Au4AlSn5 (C2/m) / DFT (r2SCAN) / plasma frequency: 5.49 eV / rms Fermi velocity: 8.97 ×10⁵ m/s / resistivity times mean free path: 15.6 ×10⁻¹⁶ Ω m² / lowest plasma frequency: 3.66 eV / highest plasma frequency: 6.41 eV / resistivity times mean free path along best axis: 11.8 ×10⁻¹⁶ Ω m²
monoclinic Co4Ni2Ir3 (C2/m, no. 12) / DFT (r2SCAN) / plasma frequency: 4.12 eV / rms Fermi velocity: 2.82 ×10⁵ m/s / resistivity times mean free path: 9.54 ×10⁻¹⁶ Ω m² / lowest plasma frequency: 3.55 eV / highest plasma frequency: 4.63 eV / resistivity times mean free path along best axis: 7.63 ×10⁻¹⁶ Ω m²